Computed values

| compound | case | theory | remark | d_TS(H–N) of the bond formed in the reaction [Å] | d_TS(C–H) of the bond cleaved in the reaction [Å] | lower bound for the imaginary normal-mode frequency of the first-order saddle point [1/cm] |
|---|---|---|---|---|---|---|
| clean c-TaN(100), distorted | reaction Ru(EtCp)(dmpd) → C14H19Ru* + H* (by C-H scission, with the H going to the surface's N; Ru(EtCp)(dmpd) = (2,4-dimethylpentadienyl)(ethylcyclopentadienyl)ruthenium), 1.54 nm² surface unit cell | r2SCAN+rVV10 | a structure isn't fully relaxed; the ideal slab's distortion is peculiar to this cell | 1.29 | 1.47 | 1428 |